Relaxed structures from a DFT study of interstitial O near the interface of Al2O3 on 4H-SiC(0001)

They can include metastable forms and reference structures, such as a clean host or a free molecule. Learned potentials proposed many of the starting structures, and made any amorphous part.

A periodic cell (Al100C150H8O163Si150), relaxed in HSE06:
571
Lattice="10.6706 11.0892 0 -11.5242 11.0892 0 0.2194 0.2714 24.2736" pbc="T T T"
C -3.342 11.882 0.114
C 7.741 11.879 0.121
C -0.762 3.103 0.205
C -3.774 3.758 0.207
C -4.602 6.674 0.214
C -5.517 9.632 0.204
C 5.57 9.629 0.249
C -1.202 14.185 0.231
C -4.218 14.831 0.215
C -7.238 15.531 0.193
C 3.848 15.532 0.156
C -5.049 17.749 0.227
C -0.007 19.309 0.198
C 0.047 0.092 0.287
C -7.661 7.533 0.278
C 3.473 7.541 0.348
C -2.429 8.927 0.287
C -8.519 10.486 0.277
C -0.337 11.205 0.309
C -6.349 12.609 0.324
C 4.753 12.615 0.332
C 1.815 13.393 0.326
C -2.872 20.006 0.278
C 2.215 2.342 0.368
C 1.296 5.265 0.366
C -1.623 6.005 0.409
C 0.541 8.264 0.39
C 0.86 16.328 0.372
C -2.067 17.071 0.434
C 2.629 10.473 0.491
Si -2.489 2.522 0.777
Si -6.36 6.189 0.753
Si 4.755 6.191 0.8
Si -4.217 8.41 0.815
Si 6.878 8.408 0.816
Si -2.082 10.7 0.85
Si -5.038 11.357 0.81
Si 6.053 11.357 0.82
Si -2.918 13.614 0.791
Si 5.178 14.37 0.83
Si 0.456 1.846 0.874
Si -3.365 5.458 0.896
Si -7.184 9.221 0.919
Si -10.233 9.904 0.887
Si 8.988 10.685 0.864
Si 0.045 12.962 0.898
Si -5.916 14.359 0.858
Si -3.798 16.54 0.899
Si 1.27 18.114 0.851
Si 2.638 4.059 0.996
Si -0.38 4.75 1.047
Si 1.786 6.99 0.97
Si -1.197 7.719 1.01
Si 3.946 9.214 1.034
Si -8.036 12.165 0.985
Si 2.214 15.135 0.967
Si -1.62 18.797 0.991
Si 0.913 9.982 1.054
Si 3.095 12.185 1.051
Si -0.818 15.84 1.067
C -2.491 2.528 2.718
C -6.355 6.233 2.697
C 4.743 6.226 2.736
C -4.186 8.444 2.726
C 6.905 8.437 2.739
C -5.05 11.392 2.728
C 6.044 11.396 2.746
C -2.921 13.614 2.726
C 5.183 14.372 2.749
C 0.491 1.809 2.772
C 2.618 4.034 2.848
C -3.355 5.482 2.782
C 1.775 6.974 2.839
C -7.207 9.214 2.788
C -10.184 9.929 2.779
C -2.06 10.678 2.753
C 9.021 10.673 2.763
C -8.051 12.153 2.829
C 0.078 12.911 2.792
C -5.919 14.361 2.761
C 2.194 15.115 2.83
C -3.791 16.563 2.791
C 1.327 18.066 2.764
C -1.643 18.801 2.848
C -0.373 4.752 2.88
C -1.193 7.718 2.852
C 3.906 9.21 2.88
C 0.913 9.949 2.89
C 3.06 12.175 2.889
C -0.804 15.84 2.895
Si -1.228 1.308 3.392
Si -2.096 4.238 3.426
Si -5.074 5.005 3.382
Si -2.932 7.208 3.41
Si 5.199 7.946 3.407
Si -5.912 7.952 3.36
Si -8.911 8.697 3.412
Si -3.775 10.172 3.377
Si 7.316 10.167 3.389
Si -6.751 10.918 3.416
Si -9.769 11.651 3.415
Si -1.646 12.405 3.398
Si -4.627 13.122 3.369
Si 6.469 13.128 3.366
Si -7.61 13.882 3.436
Si -2.526 15.33 3.435
Si -5.498 16.086 3.401
Si 2.622 16.853 3.399
Si -3.361 18.296 3.416
Si -1.226 20.536 3.421
Si 0.913 3.513 3.458
Si 3.066 5.752 3.451
Si 0.072 6.477 3.48
Si 2.205 8.703 3.48
Si -0.802 9.456 3.458
Si 4.356 10.93 3.461
Si 1.344 11.684 3.472
Si 3.497 13.902 3.454
Si 0.493 14.617 3.468
Si -0.362 17.578 3.461
C -1.226 1.306 5.294
C 0.915 3.513 5.333
C -2.086 4.25 5.313
C -5.07 5.005 5.283
C 3.053 5.742 5.332
C 0.063 6.476 5.348
C -2.931 7.214 5.298
C 5.186 7.947 5.306
C -5.917 7.953 5.268
C -8.907 8.691 5.304
C -0.802 9.443 5.331
C -3.781 10.169 5.276
C 7.312 10.166 5.29
C -6.766 10.912 5.3
C 4.333 10.919 5.338
C -9.763 11.648 5.303
C 1.338 11.662 5.345
C -1.648 12.397 5.298
C -4.637 13.123 5.276
C 6.459 13.128 5.278
C -7.619 13.871 5.318
C 3.482 13.886 5.334
C 0.492 14.609 5.343
C -2.514 15.339 5.322
C -5.497 16.088 5.298
C 2.62 16.838 5.299
C -0.364 17.568 5.337
C -3.361 18.302 5.309
C -1.224 20.532 5.308
C 2.193 8.692 5.353
Si 0.482 1.785 5.934
Si 2.623 4.011 5.945
Si -0.375 4.743 5.945
Si -3.365 5.489 5.921
Si -6.344 6.235 5.919
Si 4.76 6.23 5.945
Si -1.229 7.712 5.939
Si -4.216 8.447 5.912
Si 6.886 8.446 5.934
Si -7.196 9.183 5.918
Si 3.911 9.186 5.949
Si -10.186 9.921 5.93
Si -2.085 10.674 5.928
Si 9.015 10.669 5.921
Si -5.06 11.399 5.911
Si 6.041 11.404 5.927
Si -8.053 12.14 5.922
Si 3.052 12.156 5.947
Si -2.941 13.617 5.929
Si 8.156 13.617 5.926
Si -5.907 14.362 5.921
Si 5.194 14.371 5.925
Si 2.199 15.115 5.946
Si -0.801 15.84 5.947
Si -3.79 16.579 5.932
Si 1.341 18.059 5.944
Si -1.654 18.804 5.932
Si 1.77 6.965 5.967
Si 0.91 9.929 5.954
Si 0.055 12.887 5.951
C 0.486 1.779 7.815
C 2.62 4.006 7.825
C -0.376 4.74 7.823
C -3.358 5.492 7.803
C 4.754 6.23 7.827
C 1.765 6.954 7.842
C -1.23 7.712 7.809
C -4.221 8.444 7.797
C 6.877 8.446 7.82
C -7.203 9.181 7.812
C 3.9 9.184 7.836
C 0.911 9.916 7.827
C -2.088 10.671 7.807
C 9.013 10.666 7.806
C -5.072 11.393 7.793
C 6.028 11.397 7.809
C -8.055 12.137 7.802
C 3.043 12.148 7.823
C 0.055 12.879 7.828
C -2.948 13.616 7.816
C 8.149 13.616 7.815
C -5.907 14.364 7.807
C 5.191 14.369 7.812
C 2.193 15.105 7.831
C -0.804 15.835 7.829
C -3.784 16.584 7.813
C 4.325 17.319 7.809
C 1.337 18.046 7.829
C -1.655 18.803 7.809
C 0.487 21 7.813
Si -0.809 3.005 8.429
Si -1.656 5.99 8.443
Si -4.636 6.718 8.445
Si -2.518 8.94 8.434
Si 8.583 8.939 8.443
Si -5.496 9.67 8.449
Si -8.483 10.417 8.447
Si -0.373 11.145 8.439
Si -3.381 11.888 8.439
Si 7.722 11.886 8.439
Si -6.343 12.634 8.416
Si 4.757 12.641 8.43
Si -9.328 13.366 8.44
Si -1.239 14.103 8.441
Si -7.191 15.59 8.44
Si 3.905 15.594 8.447
Si -0.795 22.226 8.435
Si 1.331 5.226 8.461
Si 3.472 7.459 8.466
Si 0.476 8.186 8.453
Si 5.605 9.676 8.473
Si 2.616 10.423 8.456
Si 1.767 13.379 8.453
Si -4.206 14.874 8.458
Si 6.888 14.873 8.461
Si 0.904 16.322 8.468
Si -2.081 17.084 8.451
Si -5.06 17.808 8.463
Si 3.042 18.546 8.451
Si 0.051 19.275 8.452
C -0.823 2.986 10.303
C -1.643 6.003 10.311
C -4.634 6.711 10.324
C 0.48 8.17 10.338
C -2.526 8.944 10.307
C 8.573 8.941 10.318
C -5.508 9.662 10.349
C -8.487 10.426 10.35
C 2.61 10.43 10.348
C -0.371 11.127 10.316
C -3.404 11.878 10.333
C 7.697 11.874 10.33
C -6.345 12.644 10.285
C 4.748 12.649 10.298
C -9.323 13.368 10.344
C -1.254 14.084 10.316
C -7.193 15.581 10.329
C 3.901 15.584 10.344
C -2.069 17.095 10.323
C -5.06 17.801 10.343
C 3.029 18.538 10.346
C 0.054 19.259 10.345
C -0.793 22.208 10.319
C 1.323 5.205 10.363
C 3.458 7.454 10.358
C 5.59 9.672 10.382
C 1.767 13.379 10.357
C -4.197 14.893 10.373
C 6.891 14.888 10.381
C 0.896 16.3 10.375
Si 0.478 1.765 10.893
Si 2.626 4.001 10.925
Si -0.418 4.721 10.937
Si 4.762 6.224 10.944
Si -1.243 7.726 10.945
Si -7.214 9.171 10.944
Si 0.908 9.891 10.937
Si -2.099 10.66 10.899
Si 9.001 10.655 10.903
Si -8.032 12.154 10.943
Si 3.056 12.157 10.943
Si 0.044 12.86 10.901
Si -2.964 13.597 10.899
Si 8.135 13.592 10.885
Si -5.898 14.357 10.907
Si 5.186 14.357 10.941
Si 4.338 17.318 10.942
Si -3.319 5.55 11.024
Si 1.748 6.925 10.951
Si -4.225 8.427 10.982
Si 6.875 8.429 11.003
Si 3.879 9.181 10.963
Si -5.118 11.389 10.967
Si 5.983 11.405 10.979
Si 2.196 15.099 10.953
Si -0.843 15.818 10.956
Si -3.742 16.64 11.038
Si 1.325 18.017 10.964
Si -1.669 18.815 10.962
Si 0.484 20.972 10.958
H 0.509 1.725 12.367
H 4.729 6.187 12.434
H 0.057 12.819 12.378
H 4.316 17.297 12.431
O -0.562 4.621 12.514
O -2.018 10.731 12.534
O 9.067 10.711 12.536
O 8.021 13.504 12.546
O -0.974 15.728 12.539
O 2.78 3.999 12.599
O -3.135 5.727 12.647
O 1.817 6.874 12.607
O -1.359 7.895 12.593
O -4.196 8.296 12.579
O 6.905 8.292 12.599
O -7.315 9.262 12.59
O 3.76 9.289 12.609
O 0.897 9.703 12.575
O -5.34 11.446 12.599
O 5.775 11.522 12.621
O -7.886 12.239 12.62
O 3.178 12.237 12.611
O -3.067 13.519 12.563
O 5.152 14.246 12.616
O -5.903 14.27 12.576
O 2.342 15.097 12.635
O 1.397 17.969 12.622
O -1.787 18.977 12.615
O 0.468 20.769 12.603
O -3.549 16.811 12.664
Al -3.001 7.413 13.526
Al -6.845 10.817 13.455
Al 4.251 10.883 13.514
Al -7.488 13.973 13.515
Al -1.756 4.002 13.644
Al 2.023 8.491 13.626
Al 3.544 13.928 13.57
Al -3.441 18.497 13.564
Al -0.953 9.428 13.658
Al 6.463 13.337 13.682
Al -4.621 13.422 13.731
Al -2.168 15.152 13.69
Al 1.559 19.536 13.676
Al -1.388 20.482 13.696
Al -1.961 12.117 13.757
Al 9.126 12.074 13.765
Al 2.553 5.383 13.895
Al 2.115 16.45 13.96
O -0.772 2.55 14.136
O -1.209 13.68 14.2
O -0.629 11.095 14.416
O 10.454 11.061 14.422
O -3.393 3.694 14.536
O -2.421 8.888 14.583
O -8.39 10.073 14.587
O 2.715 10.134 14.584
O -3.574 12.096 14.591
O 7.518 12.061 14.601
O 4.593 12.87 14.627
O -6.387 13.018 14.611
O -3.802 14.839 14.57
O -2.848 19.958 14.628
O 3.933 4.35 14.677
O 2.898 7.044 14.666
O 0.466 8.748 14.699
O 2.432 18.113 14.727
Al -10.023 10.968 14.85
Al 1.092 11.021 14.847
O 3.462 15.389 14.764
O 0.03 19.815 14.769
O 1.259 4.486 14.906
O -9.509 12.678 14.871
O 1.591 12.738 14.875
Al 0.712 2.727 15.044
O -1.37 5.147 15.018
O 0.812 15.606 14.979
O 5.18 10.345 15.095
O -5.975 10.461 15.127
Al 0.275 13.854 15.11
O -1.789 16.27 15.093
O -3.469 6.787 15.214
O -3.921 17.879 15.251
Al -3.197 5.074 15.652
Al -3.618 16.19 15.733
Al 6.65 11.134 15.778
Al -4.433 11.173 15.763
Al 0.113 5.428 15.896
Al 3.833 9.548 16.017
Al -0.313 16.554 15.99
Al -7.297 9.579 16.052
Al -2.967 8.358 16.18
Al -6.81 12.413 16.204
Al -3.406 19.444 16.237
Al 4.248 12.438 16.304
Al 2.829 7.094 16.412
Al -7.087 15.409 16.355
O 0.937 6.836 16.521
Al 0.368 8.576 16.488
Al 3.962 15.414 16.454
Al 2.397 18.215 16.483
O -0.12 2.314 16.628
O -10.53 10.598 16.602
O 0.626 10.615 16.602
O 0.532 17.948 16.631
Al -0.081 19.674 16.607
O 2.266 8.796 16.742
O -0.493 13.435 16.723
O -5.322 15.415 16.72
O 5.758 15.406 16.682
O -6.584 7.974 16.81
O 4.496 7.964 16.82
O -8.801 8.838 16.849
O -3.751 9.993 16.867
O 7.341 9.985 16.914
O -5.168 12.428 16.883
O 5.933 12.44 16.86
O 3.499 11.015 17.022
O -7.654 11.083 17.009
O -1.388 8.48 17.067
O -7.507 13.807 17.094
O 3.236 5.451 17.153
O 3.559 13.808 17.224
O -1.845 19.52 17.16
O -2.297 4.956 17.267
O 2.789 16.593 17.276
O -2.735 16.103 17.357
Al 0.225 0.859 17.537
O 0.307 4.641 17.54
Al -0.107 11.948 17.576
Al 6.455 14.001 17.622
O -0.159 15.795 17.643
Al -1.076 3.49 17.703
O -3.839 7.424 17.68
Al -4.704 14.002 17.681
O -4.299 18.515 17.731
Al 1.982 10.314 17.835
Al -9.195 10.39 17.843
Al -1.555 14.627 17.752
O -3.03 13.605 17.98
O 8.124 13.601 17.987
Al -5.501 7.741 18.198
Al 5.571 7.805 18.222
Al 1.881 5.009 18.261
Al -2.572 6.349 18.291
O -9.704 12.116 18.361
Al 1.382 16.28 18.408
Al -2.983 17.518 18.391
O 1.488 12.007 18.455
Al -8.266 13.119 18.536
O 0.562 8.99 18.609
Al -4.023 10.307 18.632
O -1.357 11.221 18.58
O 9.675 11.197 18.564
O 0.129 20.121 18.635
Al 7.103 10.297 18.705
Al 2.79 13.184 18.725
Al -1.231 8.94 18.865
O -5.571 9.448 18.882
O 5.542 9.474 18.951
Al -1.652 20.103 18.992
O 2.348 3.474 19.136
O 2.914 9.475 19.128
O 5.806 14.516 19.242
O 1.811 14.643 19.187
O -0.519 2.654 19.274
O -1.351 7.133 19.279
O -8.412 9.972 19.336
O -1.093 13.834 19.326
O -5.412 14.556 19.348
Al -2.381 12.502 19.388
Al 8.709 12.512 19.392
O -1.764 18.267 19.42
O 1.768 6.309 19.453
O -5.77 6.423 19.519
Al 1.809 8.129 19.512
O -2.903 9.316 19.536
O -4.175 11.876 19.523
O 6.956 11.885 19.533
O -6.938 12.247 19.473
O 5.139 6.536 19.557
O 8.183 9.294 19.633
O 4.116 12.218 19.597
O -3.044 5.45 19.73
Al -6.804 10.435 19.683
O 1.246 17.567 19.673
Al 4.242 10.41 19.752
O -3.566 16.651 19.81
Al 1.354 19.5 19.836
Al -4.705 5.036 19.977
Al -5.225 16.242 19.976
Al 0.986 2.841 20.12
Al 0.397 14.111 20.147
Al -5.624 13.13 20.442
Al 5.479 13.226 20.454
O -7.709 8.147 20.621
Al -1.729 6.179 20.799
O -0.88 9.445 20.948
Al -2.165 17.394 20.953
O -1.35 20.74 21.014
Al -6.679 6.895 21.074
Al 4.186 7.002 21.142
O 2.544 7.836 21.128
O -10.032 12.46 21.052
O 0.735 12.729 21.075
O 0.76 4.21 21.193
O -1.925 11.965 21.166
O 9.151 12.162 21.203
O 0.13 15.465 21.175
Al -2.684 9.211 21.309
Al -0.257 11.177 21.328
Al 1.577 5.897 21.369
Al 8.418 9.199 21.447
O -6.605 10.329 21.445
O 1.481 10.495 21.352
O 4.329 14.162 21.412
Al 1.045 16.992 21.449
O -0.1 6.765 21.506
O 4.244 10.04 21.454
Al 10.698 11.328 21.5
O 0.935 20.167 21.524
O 3.42 5.447 21.615
O -7.101 13.634 21.611
O -2.726 7.407 21.672
O 2.925 16.649 21.661
O -3.323 18.496 21.741
O -4.564 5.199 21.794
O 5.612 7.801 21.821
O -5.321 7.871 21.817
O -4.296 13.398 21.763
O 6.843 13.419 21.766
O -5.171 16.176 21.815
O -0.566 17.981 21.763
O -1.825 4.684 21.98
Al -8.091 9.355 22.043
O -3.897 10.32 21.967
O 7.085 10.305 21.994
O -2.342 15.81 22.03
Al -8.563 12.549 22.135
Al -0.427 8.317 22.282
Al 2.59 9.396 22.269
Al -3.261 11.981 22.361
Al 7.762 11.968 22.368
Al 1.738 12.077 22.415
Al -3.433 3.939 22.508
Al -5.409 9.556 22.523
Al -3.904 15.028 22.512
Al -0.495 19.669 22.508
Al -4.158 6.799 22.553
Al 5.495 9.49 22.579
Al 3.505 15.138 22.555
Al -7.535 15.155 22.623
Al -4.728 17.843 22.558
Al -0.213 4.261 22.71
Al -0.73 15.386 22.754
O -7.464 8.151 23.148
O -1.789 9.147 23.149
O -8.347 10.983 23.051
O -11.127 11.408 23.148
O 0.084 11.628 23.148
O 2.275 13.721 23.122
O -2.229 20.265 23.149
O 2.614 2.846 23.188
O 1.192 5.405 23.22
O 1.003 8.657 23.206
O 0.784 16.366 23.241
O 3.704 8.296 23.253
O 2.796 10.923 23.328
H -6.155 12.874 23.504
H 4.864 12.869 23.514
H -1.385 6.267 23.591
H -1.797 17.408 23.62
